First-principles data

## C19H13BrOS (P-1)
r2SCAN+rVV10 results
nearest neighbours (C–H): 1.08 Å
nearest neighbours (C–O): 1.36 Å
nearest neighbours (C–C): 1.37 Å
nearest neighbours (C–S): 1.75 Å
nearest neighbours (C–Br): 1.90 Å